Calculated properties

formula; system; method; remark; IP [eV]
CrOCl (chromium(III) oxide chloride); nanosheet; r2SCAN; -; 6.47
ScAlO₃ (scandium orthoaluminate); nanosheet; LAK; doubtful; 8.15
Sb4S3SeTe2; sheet, +1.2% uniaxial strain in its plane, at right angles to a shortest lattice vector; PBEsol; doubtful; 5.19
In₈Te₂Se₅S; nanosheet, uniaxial strain of +1.5% in the sheet plane, transverse to the shortest primitive vector; HSE06@PBE; -; 6.17
ReNbS₂Te₂; nanosheet, in-plane εxx = εyy = +2.4%; PBE; doubtful; 4.24
BiAsSe₂Te; nanosheet; PBEsol; -; 5.65
TiNI (titanium nitride iodide); nanosheet, uniaxially strained by +1% along a shortest lattice vector; MS2; -; 5.53
WMo₃S₈; nanosheet, uniaxially strained by +1.5% along a shortest lattice vector; PBE; -; 5.81
GeBiInTe₄; nanosheet; PW91; doubtful; 4.99
WMoTe₄; nanosheet; PBEsol; -; 4.82
GeSnI₄; nanosheet, in-plane εxx = εyy = -0.75%; PBE+D3(BJ); -; 5.78
Ge₄NH₄Cl; nanosheet; HSE06@PBE; doubtful; 5.08
SnPt₂S₂Te₃Se; nanosheet; PBEsol; doubtful; 5.35
InSe; sheet, +4.8% biaxial strain in its plane; vdW-DF-C09; -; 5.81
SnPtS2Se2; sheet; PBEsol; -; 5.42
SnO2; sheet; PBE; -; 8.36
Sn₂VS₄Se₂; nanosheet; r2SCAN; doubtful; 6.20
Sb₂Te₃ (antimony tritelluride); nanosheet, in-plane εxx = εyy = +3%; r2SCAN+D3(BJ); -; 5.22
Hf₂SSe₃; nanosheet, in-plane εxx = εyy = +3%; HSE06@PBE; -; 6.44
Pb₂SSe; nanosheet; PBEsol; -; 4.30
Sb₂Se₃ (antimony(III) selenide); nanosheet; LDA; -; 5.36
BiGaSeTe2; sheet, on the lattice of BiSbSeTe2; PBE0@PBE; -; 6.24
WS₂ (tungsten disulphide); nanosheet; HSE06; -; 6.25
InGaS2; sheet; HSE03; doubtful; 6.89